## BiSc(BO3)2 (R-3)
r2SCAN results
B_0: 151 GPa